Simulation summary

O₆SnTeYb (P312, trigonal) was studied in r2SCAN meta-GGA, where its net moment equals 0.0 μB per atom.